PBE gives the (010) surface of Pd4Au3Ag2In3 (Imm2) (6.3 Å film) a surface energy per unit area of 0.94 J/m2.

EAM (force field) gives the (10-10) face of Al2Cu (P-3m1, No. 164) (4.9 Å film) a surface energy per unit area of 1.24 J/m2.

PET-OMat-S (machine-learned potential) gives the (010) face of Pt2NiCd (C2/m, No. 12) (8.3 Å film) a surface energy per unit area of 1.50 J/m2.

SevenNet-l3i5 (machine-learned potential) predicts that the (110) face of B3 BeTe (7.9 Å film) has a surface energy per unit area of 0.36 J/m2.

SevenNet-l3i5 (machine-learned potential) predicts that the (001) face of MoSi2-type Hf2Cu (I4/mmm, No. 139) (16.8 Å film) has a surface energy per unit area of 1.65 J/m2.

PBEsol predicts that the (11-20) surface of CaHfO2F2 (R3m) (7.4 Å film) has a surface energy per unit area of 0.81 J/m2.

PBE gives the (010) surface of TiW (Cmmm) (11.3 Å film) (remark: doubtful: it includes the strain energy of another functional's geometry) a surface energy per unit area of 2.60 J/m2.

PBEsol predicts that the (001) face of rock-salt NbC (8.9 Å film) has a surface energy per unit area of 1.68 J/m2. As measured, NbC (Fm-3m) has a mean surface energy of 2.35 J/m².

CHGNet 0.3.0 (machine-learned potential) gives the (11-20) face of Al3As2Sb (P3m1, No. 156) (6.2 Å film) a surface energy per unit area of 0.39 J/m2.

r2SCAN+rVV10 gives the (11-20) face of RbPb2AsBr2 (P-6m2, No. 187) (4.3 Å film) a surface energy per unit area of 0.31 J/m2.

PBEsol predicts that the (110) face of BaHg (Pm-3m, No. 221) (14.4 Å film) has a surface energy per unit area of 0.50 J/m2.

PBEsol gives the (11-20) face of AlInO3 (R3c, No. 161) (5.2 Å film) a surface energy per unit area of 1.30 J/m2.